DFT results

CdFe16Ge7O32 (Cm) by r2SCAN+U -> energy of formation -1.69 eV/atom
platinum aluminum silicide (PtAlSi) (F-43m) by r2SCAN meta-GGA -> energy of formation -0.80 eV/atom
lanthanum magnesium oxide (La4Mg3O9) (Cmc2_1) by HSE06 hybrid DFT -> energy of formation -3.18 eV/atom
GeSiO4 (I-4) by r2SCAN meta-GGA -> energy of formation -2.37 eV/atom
potassium triniobate (Pmmn) by HSE06 hybrid DFT -> energy of formation -2.72 eV/atom
intermetallic Ir3CuGa6 (P3m1) by r2SCAN meta-GGA -> energy of formation -0.38 eV/atom
barium cerium iridium oxide (Ba2CeIrO6) (Fm-3m) by r2SCAN+U -> energy of formation -2.74 eV/atom
MgAlAsTe (Pca2_1) by HSE06 hybrid DFT -> energy of formation -0.76 eV/atom
molybdic anhydride (C2/c) by r2SCAN meta-GGA -> energy of formation -2.04 eV/atom; vs experiment: MoO3 (orthorhombic MoO3 type, Pnma): formation enthalpy -180.3 kcal/mol, or -1.955 eV/atom (298 K)
LLGG garnet by r2SCAN meta-GGA -> energy of formation -3.21 eV/atom
lithium tantalum oxide (Li3Ta3O8) (R-3m) by r2SCAN meta-GGA -> energy of formation -2.69 eV/atom
Ir5Ge (C2/m) by r2SCAN meta-GGA -> energy of formation 0.08 eV/atom